DFT results

gas-phase dissociation BMeBr2⁻ → BMeBr⁻ + Br by ωB97M-V//ωB97X-D3(BJ) (remark: not checked against measurements) -> ΔE of dissociation at 0 K 3.80 eV
the gas-phase dissociation AlOCl2⁺ (rearranged) → AlOCl⁺ + Cl by ωB97M-V//ωB97X-D3(BJ) (remark: not checked against measurements) -> ΔE of dissociation at 0 K 2.94 eV
the gas-phase dissociation BMe2(O2CH)⁻ → BMe(O2CH) + CH3⁻ by ωB97M-V//ωB97X-D3(BJ) (remark: not checked against measurements; the ion is at best metastable) -> ΔE of dissociation at 0 K 3.21 eV
gas-phase dissociation TiCpF2⁻ → TiCpF⁻ + F by ωB97M-V//ωB97X-D3(BJ) (remark: not checked against measurements; a ground state's spin is unsure) -> ΔE of dissociation at 0 K 6.42 eV
gas-phase dissociation SiF4(NMe3)⁻ (in loosely held pieces) → SiF4⁻ + NMe3 by ωB97M-V//ωB97X-D3(BJ) (remark: not checked against measurements; the ion is at best metastable; a dipole-bound anion wouldn't show in this basis) -> ΔE of dissociation at 0 K 0.08 eV
gas-phase dissociation AsCl2(NEt2)⁻ → AsCl(NEt2)⁻ + Cl by ωB97M-V//ωB97X-D3(BJ) (remark: not checked against measurements) -> ΔE of dissociation at 0 K 3.24 eV
the gas-phase dissociation MoO2Cl2(OMe2)⁺ (in loosely held pieces) → MoO2Cl2 + Me2O⁺ by ωB97M-V//ωB97X-D3(BJ) (remark: not checked against measurements) -> ΔE of dissociation at 0 K 0.43 eV
the gas-phase dissociation Ir(acac)(chd)⁺ → Ir(acac)⁺ + chd, acac: acetylacetonato, chd: 1,3-cyclohexadiene by ωB97M-V//ωB97X-D3(BJ) (remark: not checked against measurements) -> ΔE of dissociation at 0 K 4.15 eV
TaO(NH$_2$)$_2$⁻(g) → TaO(NH$_2$)(g) + NH$_2$⁻(g) by ωB97M-V//ωB97X-D3(BJ) (remark: not checked against measurements; spin-contaminated) -> ΔE of dissociation at 0 K 4.71 eV
gas-phase reaction ZnHBr⁻ → ZnBr + H⁻ by ωB97M-V//ωB97X-D3(BJ) (remark: not checked against measurements) -> ΔE of dissociation at 0 K 2.95 eV
the gas-phase dissociation MoSCl2⁺ → MoSCl⁺ + Cl by ωB97M-V//ωB97X-D3(BJ) (remark: not checked against measurements) -> ΔE of dissociation at 0 K 3.54 eV
the gas-phase dissociation Ti(NEtMe)4⁻ → Ti(NEtMe)3⁻ + NEtMe by ωB97M-V//ωB97X-D3(BJ) (remark: not checked against measurements) -> ΔE of dissociation at 0 K 3.66 eV